We ran r2SCAN on an excess carbon atom in a-TiSi (in one cell, at the highest saddle of the easiest endless path, with nearby atoms Si 1.89, Ti 1.99, Ti 2.00, Ti 2.08 Å away) (remark: a learned potential made the glass; no mode is imaginary here, as the unstable one also moves the host) and found that its C vib. freq. (lowest of 3, fixed host) is 19 cm^-1, its frequency of the second-lowest of the three carbon vibrational modes with the host held fixed is 589 cm^-1 and its highest of the three local vibrational mode (LVM) frequencies of C in the frozen host is 646 cm^-1.
We ran rev-vdW-DF2 on the transition state for diffusion of C into the Ir(111) surface (1.7 C atoms/nm², between its most stable site on the surface and that up to 2.15 Å deep) and found that its smaller of the two carbon normal-mode frequencies transverse to the reaction path with the host immobilized is 565 cm^-1 and its higher of the two C vibrational frequencies perpendicular to the path (host atoms fixed) is 840 cm^-1.
We ran rev-vdW-DF2 on the transition state for diffusion of C into the Si-terminated tetragonal WSi2(112) surface (1.2 C atoms/nm², between its most stable site on the surface and that up to 2.15 Å deep) and found that its smaller of the two carbon normal-mode frequencies transverse to the reaction path with the host immobilized is 320 cm^-1 and its higher of the two C vibrational frequencies perpendicular to the path (host atoms fixed) is 769 cm^-1.
We ran rev-vdW-DF2 on the transition state for diffusion of C into the Ta(110) surface (1.6 C atoms/nm², between its most stable site on the surface and that up to 2.15 Å deep) and found that its smaller of the two carbon normal-mode frequencies transverse to the reaction path with the host immobilized is 552 cm^-1 and its higher of the two C vibrational frequencies perpendicular to the path (host atoms fixed) is 613 cm^-1.
We ran r2SCAN on an excess carbon atom in a-W2N (in one cell, at the highest saddle of the easiest endless path, with nearby atoms W 2.04, W 2.05, W 2.09, W 2.13, W 2.50 Å away) (remark: a learned potential made the glass; no mode is imaginary here, as the unstable one also moves the host) and found that its C vib. freq. (lowest of 3, fixed host) is 135 cm^-1, its frequency of the second-lowest of the three carbon vibrational modes with the host held fixed is 678 cm^-1 and its highest of the three local vibrational mode (LVM) frequencies of C in the frozen host is 728 cm^-1.
When the transition state for diffusion of C into the stepped Mo(321) surface (1.8 C atoms/nm², between its most stable site on the surface and that up to 2.15 Å deep) is calculated with rev-vdW-DF2, the smaller of the two carbon normal-mode frequencies transverse to the reaction path with the host immobilized is 391 cm^-1 and the higher of the two C vibrational frequencies perpendicular to the path (host atoms fixed) is 695 cm^-1.
We ran rev-vdW-DF2 on atomic carbon incorporated interstitially just below the (110)-oriented Rh surface (1.6 C atoms/nm², most stable site 2.15 to 4.3 Å deep) and found that its frozen-host frequency of the lowest-lying of the three vibrational modes of the carbon atom is 572 cm^-1, its vibrational wavenumber of C in the frozen host (intermediate mode of three) is 580 cm^-1 and its largest of the three carbon vibration frequencies in the rigid-lattice approximation is 581 cm^-1.
We ran rev-vdW-DF2 on the transition state for diffusion of C into the Si-terminated NiSi2(111) surface (2.0 C atoms/nm², between its most stable site on the surface and that up to 2.58 Å deep) and found that its smaller of the two carbon normal-mode frequencies transverse to the reaction path with the host immobilized is 434 cm^-1 and its higher of the two C vibrational frequencies perpendicular to the path (host atoms fixed) is 689 cm^-1.
When the carbon atom adsorbed on the Al/Sc termination of Al3Sc(111) (1.1 C atoms/nm², most stable site) is calculated with rev-vdW-DF2, the frozen-host frequency of the lowest-lying of the three vibrational modes of the carbon atom is 280 cm^-1, the vibrational wavenumber of C in the frozen host (intermediate mode of three) is 552 cm^-1 and the largest of the three carbon vibration frequencies in the rigid-lattice approximation is 553 cm^-1.
When atomic C on the Ru(0001) surface (1.7 C atoms/nm², most stable site) is calculated with rev-vdW-DF2, the frozen-host frequency of the lowest-lying of the three vibrational modes of the carbon atom is 498 cm^-1, the vibrational wavenumber of C in the frozen host (intermediate mode of three) is 511 cm^-1 and the largest of the three carbon vibration frequencies in the rigid-lattice approximation is 584 cm^-1.
We ran rev-vdW-DF2 on interstitial C in the subsurface of Al-terminated θ-CuAl2(001) (1.4 C atoms/nm², most stable site 2.15 to 4.3 Å deep) and found that its frozen-host frequency of the lowest-lying of the three vibrational modes of the carbon atom is 355 cm^-1, its vibrational wavenumber of C in the frozen host (intermediate mode of three) is 463 cm^-1 and its largest of the three carbon vibration frequencies in the rigid-lattice approximation is 642 cm^-1.
When atomic carbon incorporated interstitially just below the (111)-oriented Pd surface (1.7 C atoms/nm², most stable site up to 2.15 Å deep) is calculated with rev-vdW-DF2, the frozen-host frequency of the lowest-lying of the three vibrational modes of the carbon atom is 485 cm^-1, the vibrational wavenumber of C in the frozen host (intermediate mode of three) is 488 cm^-1 and the largest of the three carbon vibration frequencies in the rigid-lattice approximation is 506 cm^-1.
We ran r2SCAN on an excess carbon atom in a-Ta2N (in one cell, at the most stable site, with nearby atoms Ta 2.24, Ta 2.28, Ta 2.31, Ta 2.37, Ta 2.40, Ta 2.41, Ta 2.54 Å away) (remark: a learned potential made the glass) and found that its C vib. freq. (lowest of 3, fixed host) is 364 cm^-1, its frequency of the second-lowest of the three carbon vibrational modes with the host held fixed is 495 cm^-1 and its highest of the three local vibrational mode (LVM) frequencies of C in the frozen host is 538 cm^-1.
We ran rev-vdW-DF2 on the TS for inward diffusion of C at Si-terminated TaSi2(10-12) (1.0 C atoms/nm², between its most stable site on the surface and that up to 2.15 Å deep) and found that its smaller of the two carbon normal-mode frequencies transverse to the reaction path with the host immobilized is 389 cm^-1 and its higher of the two C vibrational frequencies perpendicular to the path (host atoms fixed) is 974 cm^-1.
We ran rev-vdW-DF2 on the TS for inward diffusion of C at Si-terminated CoSi2(111) (2.0 C atoms/nm², between its most stable site on the surface and that up to 2.58 Å deep) and found that its smaller of the two carbon normal-mode frequencies transverse to the reaction path with the host immobilized is 488 cm^-1 and its higher of the two C vibrational frequencies perpendicular to the path (host atoms fixed) is 647 cm^-1.